DFT results

Calculations on ordered Mg0.4Zn0.6Se (space group No. 160) with PET-MAD-S 1.6 (machine-learned potential) yield an E_f of -1.10 eV atom⁻¹.

With PET-OMat-S (machine-learned potential), we obtain for ordered Ba0.5Sr1.5Zn (space group No. 99) (remark: without LO-TO splitting) a highest optical phonon frequency at Γ of 106 1/cm.

Calculations on TiSnPtSe6 (space group P312) (at 1.5 GPa) with r2SCAN+rVV10 (remark: without LO-TO splitting) yield a highest optical phonon frequency at Γ of 241 1/cm.

Calculations on CdZn4SeTe4 (space group No. 160) with r2SCANh yield an average volume per atom of 28.6 Å³ per atom.

Calculations on LiCa2AsO (space group No. 123) with DFT-LDA yield a harmonic mean of the directional hole effective masses of 0.141 m₀.

With GGA-PBEsol, we obtain for Ba2H3Br (space group No. 164) an E_f of -1.07 eV atom⁻¹.

With r2SCAN+rVV10, we obtain for Ba3NiO4 (space group No. 139) an E_f of -2.38 eV atom⁻¹.

With r²SCAN, we obtain for MnCo2Al4 (space group No. 166) (remark: not the ground state; without LO-TO splitting) a highest optical phonon frequency at Γ of 390 1/cm.

With DSH, we obtain for AlSb (aluminum antimonide) (+2.25% [110]/[001] shear strain) a calculated band gap of 1.74 eV. Experimentally, unstrained AlSb (F-43m) has a band gap of 1.63 eV (300 K, bulk).

With r²SCAN, we obtain for YLu3Zn2In2 (space group I4mm) a mass per unit volume of 8.771 g/cm3, an average nearest-neighbor distance of 3.045 angstrom, a unit cell dimension a of 5.039 angstrom, a lattice parameter c of 14.53 angstrom, a mean Y–neighbor distance (14 nearest neighbors) of 3.331 angstrom and a mean Lu–neighbor distance (14 nearest neighbors) of 3.307 angstrom.

With r²SCAN, we obtain for Ag3BiS2Te2 (space group No. 5) a calculated band gap of 0.00 eV.

Calculations on HfRuCuSi2 (space group No. 119) ((001) biaxial strain, ε_∥ = +2.25%, ε_⊥ = 0) with GGA-PBEsol yield a frequency of the lowest Γ-point optical mode (negative values denote imaginary frequencies) of 104.1 1/cm.